First-principles data

4H-SiC (#186), complex of a chlorine dopant on a carbon site and a titanium dopant on a silicon site, 4H polytype, charge +2, spin 1/2, on the quasi-cubic site of C and the quasi-cubic site of Si, about Cs symmetry, nucleus: C with 3 Si at 1.82 to 1.85 Å and 1 Ti at 2.03 Å, 2.03 Å from the atom with the most spin, mean of 2 alike; PBEsol on HSE06 geometries; ¹³C Fermi contact term a -6.11 MHz; b(¹³C) (where A∥ = a + 2b) 2.60 MHz; local spin population from Voronoi analysis 0.030 electrons
C (#227), oxygen-vacancy complex, charge +1, spin 1/2, about Cs symmetry, nucleus: C with 3 C at 1.49 to 1.51 Å, 2.66 Å from the atom with the most spin; DD-PBE0 on HSE06 geometries (remark: may be spin-contaminated); ¹³C Fermi contact term a -109 MHz; b(¹³C) (where A∥ = a + 2b) -37.7 MHz; local spin population from Voronoi analysis -0.364 electrons